MS-PBEl gives Cd₂SnGePSb₃ [P1] an energy of mixing from Cd2Sn2PSb3 and Cd2Ge2PSb3 in the C2 structure of 3.142 meV/atom.